First-principles data

TiFe3CoAu (space group R3m) / DFT-PBEsol (remark: doubtful) / theoretical Eg 0.00 eV
CuSrLiF6 (space group No. 149) / DFT (LDA) / wavenumber of the lowest-lying optical phonon at the Brillouin zone centre (negative if imaginary) 54.44 1/cm
FeRbSe2 (space group No. 15), +1.6% biaxial strain in the (010) plane / DFT-HSE06 / theoretical Eg 2.15 eV
Al2InNP2 (space group No. 44), +3% biaxial strain in the (001) plane, other dimensions held / PBE0-1/3 / theoretical Eg (direct) 2.723 eV